Computed values

Formula  Space group  System  Functional  Remark  Result
α-Al2O3  R-3c  Sr on Al's site, in the growth that favours it most, with chemical potentials relative to the elements of -5.92 eV for Sr and -6.62 eV for Al  r2SCAN with HSE06 band edges  not converged with the cell's size; not checked against measurements  formation energy with Fermi level at valence band top (charge -1) 8.02 eV; formation energy with Fermi level in mid gap 3.97 eV
cubic diamond (C)  -  Ba$_\text{C}$, chemical potentials referenced to the elemental phases  HSE  not checked against measurements  formation energy with Fermi level at valence band top (charge +1) 22.62 eV
alpha-quartz GeO$_2$  P3$_1$21, trigonal  Ti$_\text{Ge}$, under the most favourable growth conditions for the dopant, Δμ_Ti = -4.72 eV and Δμ_Ge = 0 eV relative to the elemental phases  r2SCAN with HSE06 band edges  not checked against measurements  formation energy with Fermi level at valence band top (charge 0) 0.45 eV; formation energy with Fermi level in mid gap 0.45 eV
greenockite (CdS)  -  Y$_\text{Cd}$, under the most favourable growth conditions for the dopant, Δμ_Y = -3.72 eV and Δμ_Cd = 0 eV relative to the elemental phases  r2SCAN+rVV10 with HSE06 band edges  not checked against measurements  formation energy with Fermi level at valence band top (charge +1) -0.82 eV; formation energy with Fermi level in mid gap 0.29 eV